monoclinic ordered PtGe0.125Si0.875 (Pm) | r²SCAN | formation energy from the elements -0.7 eV per atom
orthorhombic TbNdNi2Cd8 (Cmmm) | GGA-PBE | formation energy from the elements -0.2 eV per atom
tetragonal SnSb2Te4 (I-4m2) | GGA-PBE | formation energy from the elements -0.1 eV per atom [measured: SnSb2Te4 (R-3m): formation enthalpy -140.4 kJ/mol, or -0.2079 eV/atom (298 K, EMF)]
Zr2Pt2Te3Se5, 2D sheet | GGA-PBEsol (remark: doubtful: it includes the strain energy of another functional's geometry) | formation energy from the elements -0.6 eV per atom